First-principles data

[DFT-r2SCAN] Cu2TaGe (P4/mmm): calculated electronic band gap Eg with SOC included = 0.00 eV
[r2SCAN+rVV10] C12H16AuS8 (#1): calculated electronic band gap Eg with SOC included = 0.00 eV
[DFT-r2SCAN] Ti3MoIr2 (Cmmm): calculated electronic band gap Eg with SOC included = 0.00 eV
[r2SCAN+rVV10] Ba2 F2 Sb3 Sr4 (#139): calculated electronic band gap Eg with SOC included = 0.00 eV
[DFT-r2SCAN] Ag2 Au3 Zn3 (#71): calculated electronic band gap Eg with SOC included = 0.00 eV
[DFT-r2SCAN] Ag1 Cu2 Sb1 Se4 (#121): calculated electronic band gap Eg with SOC included = 0.00 eV
[DFT-HSE06] Ag2 La1 Sc1 Sn2 (#156): calculated electronic band gap Eg with SOC included = 0.00 eV
[DFT-r2SCAN] Nb1 Sn1 Ti1 V1 (#216): calculated electronic band gap Eg with SOC included = 0.00 eV
[DFT-HSE06] Ge1 Ir2 K1 P1 (#107): calculated electronic band gap Eg with SOC included = 0.00 eV
[r2SCAN+rVV10] Cu1 S5 Sn2 Ti1 (#36): calculated electronic band gap Eg with SOC included = 0.00 eV
[DFT-r2SCAN] Fe1 Pt3 Ti1 (#15): calculated electronic band gap Eg with SOC included = 0.00 eV
[DFT-HSE06] Al1 In4 S6 (#9): calculated electronic band gap Eg with SOC included = 0.00 eV
[DFT-r2SCAN] Ir1 Ni3 Rh4 (#12): calculated electronic band gap Eg with SOC included = 0.00 eV
[DFT-r2SCAN] Ca2 Ni1 Pt3 Sn4 (#115): calculated electronic band gap Eg with SOC included = 0.00 eV
[DFT-r2SCAN] Au4InSb (Cm): calculated electronic band gap Eg with SOC included = 0.00 eV
[r2SCAN+U] O11 Pu1 Ta4 (#182): calculated electronic band gap Eg with SOC included = 0.00 eV